Simulation summary

Crystal  Symmetry  System  Method  Result
monoclinic IO₂F  No. 9  +1% biaxial strain in the (010) plane  GW (G0W0@r²SCAN)  computed E_gap 4.0 eV
LaPtAu2  I4/mmm  -  WC+SOC  computed E_gap 0.0 eV
tetragonal Ta₂HfN  No. 129  -  OFR2  ΔEf -0.9 eV atom⁻¹
monoclinic SbTeSe₄  No. 10  -  r²SCAN  average distance from Te to its 6 nearest neighbors 2.959 angstrom; average distance from Se to its 6 nearest neighbors 3.083 angstrom